rhombohedral scandium iodide (R3̄); optB88-vdW//rev-vdW-DF2 (remark: not checked against measurements); harmonic free energy of formation at 200 °C (from solid Sc and I2 gas at 1 bar) -1.362 eV/atom; harmonic free energy of formation at 300 °C (from solid Sc and I2 gas at 1 bar) -1.304 eV/atom; harmonic free energy of formation at 400 °C (from solid Sc and I2 gas at 1 bar) -1.247 eV/atom
tetragonal tantalum dioxide (I4₁/a); rev-vdW-DF2 (remark: not checked against measurements); harmonic free energy of formation at 200 °C (from solid Ta and O2 gas at 1 bar) -2.442 eV/atom; harmonic free energy of formation at 300 °C (from solid Ta and O2 gas at 1 bar) -2.380 eV/atom; harmonic free energy of formation at 400 °C (from solid Ta and O2 gas at 1 bar) -2.319 eV/atom
cubic cobalt(II,III) oxide (Fd3̄m); rev-vdW-DF2 (remark: not checked against measurements; open d shells are described poorly without a U); harmonic free energy of formation at 200 °C (from solid Co and O2 gas at 1 bar) -0.883 eV/atom; harmonic free energy of formation at 300 °C (from solid Co and O2 gas at 1 bar) -0.827 eV/atom; harmonic free energy of formation at 400 °C (from solid Co and O2 gas at 1 bar) -0.771 eV/atom
MoCl2 (Cmce); optB88-vdW//rev-vdW-DF2 (remark: not checked against measurements); harmonic free energy of formation at 200 °C (from solid Mo and Cl2 gas at 1 bar) -0.858 eV/atom; harmonic free energy of formation at 300 °C (from solid Mo and Cl2 gas at 1 bar) -0.804 eV/atom; harmonic free energy of formation at 400 °C (from solid Mo and Cl2 gas at 1 bar) -0.750 eV/atom
rhombohedral vanadium(III) chloride (R3̄); RPBE//rev-vdW-DF2 (remark: not checked against measurements; has imaginary modes; open d shells are described poorly without a U); harmonic free energy of formation at 200 °C (from solid V and Cl2 gas at 1 bar) -0.878 eV/atom; harmonic free energy of formation at 300 °C (from solid V and Cl2 gas at 1 bar) -0.818 eV/atom; harmonic free energy of formation at 400 °C (from solid V and Cl2 gas at 1 bar) -0.760 eV/atom
tetragonal tungsten oxytrichloride (P4₂/mnm); RPBE//rev-vdW-DF2 (remark: not checked against measurements; has imaginary modes); harmonic free energy of formation at 200 °C (from solid W and O2 gas at 1 bar and Cl2 gas at 1 bar) -0.820 eV/atom; harmonic free energy of formation at 300 °C (from solid W and O2 gas at 1 bar and Cl2 gas at 1 bar) -0.756 eV/atom; harmonic free energy of formation at 400 °C (from solid W and O2 gas at 1 bar and Cl2 gas at 1 bar) -0.692 eV/atom
trigonal triniobium octachloride (P3̄m1); rev-vdW-DF2 (remark: not checked against measurements; open d shells are described poorly without a U); harmonic free energy of formation at 200 °C (from solid Nb and Cl2 gas at 1 bar) -1.167 eV/atom; harmonic free energy of formation at 300 °C (from solid Nb and Cl2 gas at 1 bar) -1.105 eV/atom; harmonic free energy of formation at 400 °C (from solid Nb and Cl2 gas at 1 bar) -1.043 eV/atom
hexagonal WAl₅ (P6₃22); rev-vdW-DF2 (remark: not checked against measurements); harmonic free energy of formation at 200 °C -0.128 eV/atom; harmonic free energy of formation at 300 °C -0.123 eV/atom; harmonic free energy of formation at 400 °C -0.118 eV/atom
Pt2B (P63/mmc); rev-vdW-DF2 (remark: not checked against measurements); harmonic free energy of formation at 200 °C -0.202 eV/atom; harmonic free energy of formation at 300 °C -0.207 eV/atom; harmonic free energy of formation at 400 °C -0.213 eV/atom
monoclinic molybdenum oxytetrafluoride (P2₁/c); RPBE//rev-vdW-DF2 (remark: not checked against measurements; has imaginary modes); harmonic free energy of formation at 200 °C (from solid Mo and O2 gas at 1 bar and F2 gas at 1 bar) -2.056 eV/atom; harmonic free energy of formation at 300 °C (from solid Mo and O2 gas at 1 bar and F2 gas at 1 bar) -1.993 eV/atom; harmonic free energy of formation at 400 °C (from solid Mo and O2 gas at 1 bar and F2 gas at 1 bar) -1.931 eV/atom
monoclinic iridium diphosphide (P2₁/c); RPBE//rev-vdW-DF2 (remark: not checked against measurements); harmonic free energy of formation at 200 °C (from solid Ir and black phosphorus) -0.689 eV/atom; harmonic free energy of formation at 300 °C (from solid Ir and black phosphorus) -0.681 eV/atom; harmonic free energy of formation at 400 °C (from solid Ir and black phosphorus) -0.674 eV/atom
C40 NbSi2 (P6422); RPBE//rev-vdW-DF2 (remark: not checked against measurements); harmonic free energy of formation at 200 °C -0.517 eV/atom; harmonic free energy of formation at 300 °C -0.514 eV/atom; harmonic free energy of formation at 400 °C -0.511 eV/atom
orthorhombic platinum tetrafluoride (Fdd2); RPBE//rev-vdW-DF2 (remark: not checked against measurements; has imaginary modes); harmonic free energy of formation at 200 °C (from solid Pt and F2 gas at 1 bar) -0.811 eV/atom; harmonic free energy of formation at 300 °C (from solid Pt and F2 gas at 1 bar) -0.746 eV/atom; harmonic free energy of formation at 400 °C (from solid Pt and F2 gas at 1 bar) -0.682 eV/atom
monoclinic molybdenum dibromide dioxide (Cc); r2SCAN+rVV10//rev-vdW-DF2 (remark: not checked against measurements; has imaginary modes); harmonic free energy of formation at 200 °C (from solid Mo and O2 gas at 1 bar and Br2 gas at 1 bar) -1.211 eV/atom; harmonic free energy of formation at 300 °C (from solid Mo and O2 gas at 1 bar and Br2 gas at 1 bar) -1.145 eV/atom; harmonic free energy of formation at 400 °C (from solid Mo and O2 gas at 1 bar and Br2 gas at 1 bar) -1.081 eV/atom
cubic ZrZn₂₂ (Fd3̄m); optB88-vdW//rev-vdW-DF2 (remark: not checked against measurements); harmonic free energy of formation at 200 °C -0.058 eV/atom; harmonic free energy of formation at 300 °C -0.058 eV/atom; harmonic free energy of formation at 400 °C -0.057 eV/atom
orthorhombic titanium tetrafluoride (Pnma); rev-vdW-DF2 (remark: not checked against measurements; has imaginary modes); harmonic free energy of formation at 200 °C (from solid Ti and F2 gas at 1 bar) -3.129 eV/atom; harmonic free energy of formation at 300 °C (from solid Ti and F2 gas at 1 bar) -3.067 eV/atom; harmonic free energy of formation at 400 °C (from solid Ti and F2 gas at 1 bar) -3.007 eV/atom
monoclinic Pt₅P₂ (C2/c); RPBE//rev-vdW-DF2 (remark: not checked against measurements); harmonic free energy of formation at 200 °C (from solid Pt and black phosphorus) -0.388 eV/atom; harmonic free energy of formation at 300 °C (from solid Pt and black phosphorus) -0.387 eV/atom; harmonic free energy of formation at 400 °C (from solid Pt and black phosphorus) -0.386 eV/atom
tetragonal molybdenum monoboride; optB88-vdW//rev-vdW-DF2 (remark: not checked against measurements); harmonic free energy of formation at 200 °C -0.460 eV/atom; harmonic free energy of formation at 300 °C -0.460 eV/atom; harmonic free energy of formation at 400 °C -0.461 eV/atom
orthorhombic Co₅B₁₆ (Pmma); RPBE//rev-vdW-DF2 (remark: not checked against measurements); harmonic free energy of formation at 200 °C -0.153 eV/atom; harmonic free energy of formation at 300 °C -0.154 eV/atom; harmonic free energy of formation at 400 °C -0.156 eV/atom
β-brass (CuZn); r2SCAN+rVV10//rev-vdW-DF2 (remark: not checked against measurements; has imaginary modes); harmonic free energy of formation at 200 °C -0.116 eV/atom; harmonic free energy of formation at 300 °C -0.116 eV/atom; harmonic free energy of formation at 400 °C -0.117 eV/atom
CoF3 (R-3c); RPBE//rev-vdW-DF2 (remark: not checked against measurements; open d shells are described poorly without a U); harmonic free energy of formation at 200 °C (from solid Co and F2 gas at 1 bar) -1.254 eV/atom; harmonic free energy of formation at 300 °C (from solid Co and F2 gas at 1 bar) -1.188 eV/atom; harmonic free energy of formation at 400 °C (from solid Co and F2 gas at 1 bar) -1.124 eV/atom
Ru4Al13 (C2/m); RPBE//rev-vdW-DF2 (remark: not checked against measurements); harmonic free energy of formation at 200 °C -0.488 eV/atom; harmonic free energy of formation at 300 °C -0.485 eV/atom; harmonic free energy of formation at 400 °C -0.482 eV/atom
C15 HfZn₂; RPBE//rev-vdW-DF2 (remark: not checked against measurements); harmonic free energy of formation at 200 °C -0.177 eV/atom; harmonic free energy of formation at 300 °C -0.173 eV/atom; harmonic free energy of formation at 400 °C -0.168 eV/atom
AlB2-type TaB2 (P6/mmm); optB88-vdW//rev-vdW-DF2 (remark: not checked against measurements); harmonic free energy of formation at 200 °C -0.602 eV/atom; harmonic free energy of formation at 300 °C -0.601 eV/atom; harmonic free energy of formation at 400 °C -0.601 eV/atom